* HfZrIr2As2 (P-4m2): AM05 volume 18.6 Å³ per atom
* InAlS3 (R3c): r2SCAN meta-GGA volume 19.5 Å³ per atom
* In2Se (P-3m1), -1.5% biaxial strain in the (11-20) plane: DFT (PBEsol) volume 25.7 Å³ per atom
* In3GaN4 (I-42m), +2% biaxial strain in the (001) plane: DFT (PBEsol) volume 14.6 Å³ per atom
* SnCd4Se2Te3 (R3m): r2SCAN meta-GGA volume 26.7 Å³ per atom
* MgCd2Sn2Se5 (R3m): r2SCAN+rVV10+SOC volume 23.9 Å³ per atom
* Pd2AuZn (Cmmm): DFT (PBEsol) volume 14.7 Å³ per atom
* Ag3SbO4 (R3c): DFT-LDA (remark: doubtful) volume 14.5 Å³ per atom